Calculated properties

nickel at the Σ17 (410)[001] symmetric tilt boundary in face-centered cubic copper, lowest-energy site, one solute atom per 0.79 nm² by r²SCAN => shortest Ni-Cu distance from the solute 2.46 Å, Bader charge of the Ni solute -0.07 e, Voronoi volume of the Ni solute 11.2 Å³